compound & symmetry & method & bulk modulus [GPa] \\
\hline
InSiP & R3m, #160 & GGA-PBEsol & 72 \\
In$_{6}$N$_{2}$PAs$_{3}$ & P3m1, #156 & MACE-MPA-0 (machine-learned potential) & 63 \\